{"compound": "Pd4Ag4AlGa", "space_group": "Cmmm", "method": "DFT-r2SCAN", "aggregate compressional wave velocity V_P [km/s]": 4.380, "transverse elastic wave velocity in the polycrystal [km/s]": 2.123, "elastic Debye temperature θ_D [K]": 284.6}
{"compound": "YNi3Ga2", "space_group": "Cmmm", "method": "DFT-PBEsol", "aggregate compressional wave velocity V_P [km/s]": 5.415, "transverse elastic wave velocity in the polycrystal [km/s]": 2.869, "elastic Debye temperature θ_D [K]": 392.9}
{"compound": "Ca2Pd2Cu", "space_group": "Immm", "method": "DFT-PBEsol", "aggregate compressional wave velocity V_P [km/s]": 4.421, "transverse elastic wave velocity in the polycrystal [km/s]": 2.256, "elastic Debye temperature θ_D [K]": 277.1}
{"compound": "Ca2CoNi2", "space_group": "C2/m", "method": "DFT-PBEsol", "remark": "not the ground state", "aggregate compressional wave velocity V_P [km/s]": 5.039, "transverse elastic wave velocity in the polycrystal [km/s]": 2.768, "elastic Debye temperature θ_D [K]": 355.1}